ScVB4 (P6/mmm, No. 191) was studied in r²SCAN, where its incompressibility equals 240 GPa.

Within r²SCAN, CsBaP (Pnma) is found to have a magnetic moment per atom of 0.00 Bohr magnetons per atom.

Within Boltzmann transport at a constant relaxation time (r2SCAN's bands fitted to HSE06's, with spin-orbit coupling), BaTe2 (I4/mmm) (temperature: 600, bands: hse06, doping: 20) is found to have a Seebeck coefficient at 600 K and a hole concentration of 10²⁰ cm⁻³ in the constant relaxation time approximation of 245 μV/K, a p-type conductivity mass at 600 K and a doping level of 10²⁰ cm⁻³ of 0.85 m₀, a p-type Fermi surface complexity factor Nv*K* at 10²⁰ cm⁻³ and 600 K of 2.4, a power factor S²σ at optimal hole doping at 600 K for a relaxation time of 10 fs of 33.6 μW/(cm K²), a (S²σ)_max for hole doping along the highest-PF axis (CRTA, τ = 10 fs, T = 600 K) of 36.9 μW/(cm K²) and a thermoelectric power factor (PF) anisotropy ratio, best/worst axis, with hole doping optimised for the best axis (T = 600 K) of 1.4.

Hf27N26 (Fm-3m, No. 225) was studied in r²SCAN, where its Ep,mid/Ep,max of the three principal plasma energies equals 1, its solar absorptance of a flat surface equals 20 %, its daylight transmittance at a film thickness of 10 nm equals 44 %, its −ε1/ε2 at 633 nm equals 2.20, its optical reflectivity at a wavelength of 633 nm equals 83 % and its absolute reflectance anisotropy between polarizations at 633 nm equals 0 points.